Within detailed balance with unit sticking on RPBE//rev-vdW-DF2, MoOCl3 adsorbed on Mo(110) (remark: the same calculation in rev-vdW-DF2 missed its lab check on binding energies; some starts fell apart, so it may be short-lived) is found to have a log10 of the desorption rate constant in s⁻¹ (200 °C) of -13.8, a log10 of the desorption rate constant in s⁻¹ (300 °C) of -8.1 and a log10 of the desorption rate constant in s⁻¹ (400 °C) of -4.1.